Calculated properties

At the HSE06 level, Ta2O5 (Pmmn) (at 20 GPa) shows a maximum first-shell Ta–neighbour separation r_max of 2.145 Å and a ΔV/V_0 of -7.055 %.
At the r2SCAN level, ordered TiTa0.5Nb0.5Cu4 (C2/m, no. 12) (-1% (010) biaxial strain) shows a maximum first-shell Ta–neighbour separation r_max of 2.742 Å and a relative change in the (010) interplanar spacing of 0.668 %.